Calculated properties

We ran DFT (LDA) on a (0001) film of EuHg3 (about 8 Å thick) (remark: not the ground state) and found that its maximum local spin moment is 7.109 μ_B.
We ran r2SCAN+SOC on a scandium-for-platinum substitution (ScPt) in Pt2CuAl (space group #123) (1/16 substitution) (remark: doubtful: it includes the strain energy of another functional's geometry) and found that its substitution energy is 0.37 eV.
We ran DD-r2SCANH on a lanthanum-for-yttrium substitution (LaY) (site 2 of 3) in Y3Sc2InN6 (space group #8) (1/6 substitution) and found that its computed largest gap near E_F is 1.740 eV and its computed energy separation between the highest filled and lowest empty states is 1.740 eV.
When ScInAl2N4 (space group #12) is calculated with DFT-PBEsol, the electron effective mass m* is 0.57 m_0.
When a neutral aluminum-site vacancy (VAl) (site 5 of 7) in Ti5Al11 (space group #99) (32-site supercell) is calculated with hybrid DFT (HSE06), the density of states N(E) averaged over approximately E_F ± 0.4 eV is 0.359 states/eV per atom.
When Ba4Sr8Mg3In (space group #107) is calculated with PET-OMat-S (machine-learned potential), the formation enthalpy is -0.07 eV per atom.
When the (11-20) surface plane of SrRhO6I (space group #149) (film 5.2 angstroms in thickness) is calculated with DFT-PBEsol, the E_vac − E_CBM is 4.77 eV.
We ran r2SCAN+SOC on the (1 0 0) surface plane of Ga4AlPSb4 (space group #44) (film 8.5 angstroms in thickness) (remark: doubtful: it includes the strain energy of another functional's geometry) and found that its surface energy per unit area is 0.60 J/m².
We ran DFT (r2SCAN) on Se substituting for P (site 5 of 7) in Ga2Al5P7 (space group R3m) (1 in 21) and found that its computed largest gap near E_F is 1.555 eV and its computed energy separation between the highest filled and lowest empty states is 0.000 eV.
When a neutral H interstitial in Rh5GaS8 (space group F222) (28-atom cell) is calculated with DFT (r2SCAN), the largest atomic shift in the host crystal is 0.188 Å.
When Ag4Co3IrTe8 (space group #166) is calculated with DFT-PBEsol, the atomic volume is 24.7 Å^3/atom.
When Sc3InN4 (space group Pmmn) is calculated with DFT-PBEsol, the atomic volume is 11.5 Å^3/atom.
We ran hybrid DFT (HSE06) on the (0 1 0) surface plane of Ga2AlAsTe3 (space group #8) (film 4.1 angstroms in thickness) and found that its mean nearest-neighbor separation is 2.462 Å, its slab thickness d between the centres of the outermost atoms is 3.328 Å and its shortest interatomic distance is 2.400 Å.
We ran hybrid DFT (HSE06) on a ruthenium-for-nickel substitution (RuNi) (next to 3 Ge, 3 Ni, 1 Pt and 3 Si) in Pt3Ni5Ge3Si5 (space group #8) (1/10 substitution) (remark: doubtful: it includes the strain energy of another functional's geometry) and found that its substitution energy is -0.58 eV.
When perovskite ScCrO3 is calculated with DFT-PBEsol (remark: not the ground state), the atomic volume is 9.8 Å^3/atom.
When a (110) film of BAs (about 12 Å thick, with Sb for the outermost As) is calculated with WC, the workfunction is 4.49 eV.
We ran DFT-PBEsol on LaAgMo2O8 (space group #82) and found that its computed largest gap near E_F is 2.380 eV and its computed energy separation between the highest filled and lowest empty states is 2.380 eV.
We ran hybrid DFT (HSE06) on a neutral Ga interstitial in Ga3Al3P4Sb2 (space group Cm) (36-atom cell, from the pure elements) (remark: doubtful: it includes the strain energy of another functional's geometry) and found that its ΔE_f is 3.28 eV.
We ran r2SCAN+SOC on a neutral silver-site vacancy (VAg) (site 3 of 3) in Ag5Cu (space group #123) (copper-rich, 24 atoms/cell) (remark: doubtful: it includes the strain energy of another functional's geometry) and found that its ΔE_f is 0.99 eV.
We ran DFT (r2SCAN) on the (110) surface of Hf2TaAu (space group P4/mmm) (11.8 Å film) and found that its computed bandgap is 0.00 eV.
We ran r2SCAN+rVV10 on a neutral iron-site vacancy (VFe) (next to 2 Co, 6 Fe and 4 Ni) in Fe4Co3Ni3 (space group #6) (40-site supercell) and found that its density of states N(E) averaged over approximately E_F ± 0.4 eV is 0.826 states/eV per atom, its degree of spin polarisation around E_F is -68.38 %, its cell spin magnetic moment is 72.56 μ_B and its maximum local spin moment is 3.072 μ_B.
We ran PBEsol+D3(BJ) on the (11-20) surface plane of BaSrTe2 (space group #160) (film 4.7 angstroms in thickness) and found that its VBM depth below vacuum is 4.09 eV.
We ran DFT (r2SCAN) on a selenium-for-chlorine substitution (SeCl) in Rb2AgBr3Cl (space group #38) (doped with 25% selenium) and found that its density of states N(E) averaged over approximately E_F ± 0.4 eV is 0.400 states/eV per atom.
We ran DFT-PBEsol on a 2D sheet of Hf3TiS4Se4 and found that its VBM depth below vacuum is 5.60 eV.